First-principles data

We ran r²SCAN with a full core hole on an O atom (of a hydroxyl; neighbours In at 2.13 Å (which has 6 O), In at 2.16 Å (6 O); H at 0.992 Å; 0.99 Å from the defect) at interstitial H (charge +1; as a hydroxyl; nearest metals In at 2.6 Å, In at 2.7 Å, In at 3.0 Å, In at 3.1 Å and In at 3.1 Å) in amorphous In-Zn-O with In:Zn = 2:1 (remark: such values missed their lab check; a learned potential made the glass; includes a lasting rearrangement of the glass) and found that its shift of the onset of the O K-edge absorption (relative to the same atom without the defect) is 1.70 eV and its shift of the centroid of the O K-edge absorption (relative to the same atom without the defect) is 1.18 eV.
We ran r2SCAN meta-GGA on a substitutional H on an O site in amorphous indium aluminum oxide (In/Al = 2/1) (site-averaged value) (remark: a learned potential made the glass; not checked against measurements; the RPA puts such levels lower in energy; some of its traps are shallow in r2SCAN, and may ionise in a larger cell; at some sites another trap is over 1 eV lower) and found that its transition level below conduction band (+1/-1) is -0.83 eV and its transition level below conduction band (+1/-1, after any downhill hop at each charge) is -0.92 eV.
When the reaction Al(CH3)3* → Al(CH3)2* + CH3* on Al/Ni-terminated NiAl(110) precovered with 3.0 Me-amd per nm² (1.64 nm² cell, Me-amd: N,N'-dimethylacetamidinate) is calculated with r²SCAN+rVV10//rev-vdW-DF2 (remark: this method puts whole depositions too far uphill), the reaction energy (each species adsorbed separately) is -0.47 eV.
When the reaction Rh(acac)3* → Rh(acac)2* + acac* on Rh(100) (acac: acetylacetonate) is calculated with harmonic transition-state theory on RPBE//rev-vdW-DF2 (remark: DFT didn't follow the whole path; the reactant is unbound in this method, so this means little), the log10 of the forward rate constant in s⁻¹ (200 °C) is 4.7, the log10 of the forward rate constant in s⁻¹ (300 °C) is 6.1 and the log10 of the forward rate constant in s⁻¹ (400 °C) is 7.2.
We ran r²SCAN+rVV10 on a surface O atom (bonded to Ta, and to Ta of the adsorbate; 0.8 Å below the adsorbate-free surface's top heavy atom) beside the adsorbed product of the step O-H* + O-Ta(NtBu)(NEt2)2* → (O)2Ta(NtBu)(NEt2)* + HNEt2 (earlier: Ta(NtBu)(NEt2)3 binds at O-H and loses NEt2 as HNEt2) on amorphous Ta2O5 with 4.7 OH per nm² (coverage 0.79 per nm²) (remark: one small patch, and a learned potential made the glass; the surface is metastable, as it has a lower form; the product may have lower forms) and found that its bond length O-Ta is 1.86 Å and its bond length O-Ta (to the adsorbate) is 2.03 Å.
We ran PBEsol on HSE06 geometries on Cd_Al in 2H-aluminium nitride (charge 0, spin 1/2, about C3v symmetry, nucleus: N with 3 Al at 1.90 Å and 1 Cd at 2.26 Å, with the most spin) and found that its isotropic ¹⁴N hyperfine coupling a is 10.0 MHz, its axial ¹⁴N hyperfine coupling b (A∥ = a + 2b) is 19.0 MHz, its quadrupole coupling eQVzz/h of ¹⁴N is 3.77 MHz and its net spin on the atom (in its Voronoi cell) is 0.396 electrons.
When the reaction SiHF3* → SiHF2* + F* on Si-terminated HfSi(210) (axes b < c < a) is calculated with rev-vdW-DF2 (remark: not checked against measurements), the reaction energy (each species adsorbed separately) is -0.13 eV.
We ran rev-vdW-DF2 on HCOOH on Ru(0001) with 9.8 preadsorbed O atoms per nm² (simulation cell of 1.02 nm² in the surface plane) and found that its shortest bond from adsorbate O to surface Ru is 2.15 Å, its longest O-C bond length within the adsorbate is 1.31 Å, its C-H bond length within the adsorbate is 1.10 Å and its O-H bond length within the adsorbate is 1.01 Å.